Calculated properties

Within r2SCAN, Se replacing Co in PtCoO$_2$ delafossite (1 of 7 replaced) is found to have a density of states within about 0.4 eV of the Fermi level of 0.422 states/eV per atom.
A neutral vacant Al site in NbRh$_2$Al in P4/mmm (periodic cell with 32 atoms) was studied in HSE06, where its density of states within about 0.4 eV of the Fermi level equals 0.527 states/eV per atom.
Ti4TaW13 in Cm (far pair) was studied in SCAN, where its density of states within about 0.4 eV of the Fermi level equals 0.747 states/eV per atom.
BaSrCdHg$_3$ in R3m was studied in AM05, where its density of states within about 0.4 eV of the Fermi level equals 0.682 states/eV per atom.
Within HSE06, Ta replacing Y (3-fold site) in Y$_5$Ir$_2$Ga in Fmmm (1 of 20 replaced) is found to have a density of states within about 0.4 eV of the Fermi level of 0.737 states/eV per atom.
Within HSE06, Cd replacing In in Ba$_5$InSi$_2$ in Fmmm (1 of 4 replaced) is found to have a density of states within about 0.4 eV of the Fermi level of 0.634 states/eV per atom.
A neutral vacant Ir site (5-fold site) in ThIr$_2$Ge$_2$ in P4/nmm (periodic cell with 40 atoms) was studied in r²SCAN+SOC, where its density of states within about 0.4 eV of the Fermi level equals 0.470 states/eV per atom.
Within HSE06, a neutral vacant Sb site (next to 4 Sc, 4 Y and 1 Zr) in YSc$_2$ZrSb$_2$ in I4mm (periodic cell with 30 atoms) is found to have a density of states within about 0.4 eV of the Fermi level of 0.683 states/eV per atom.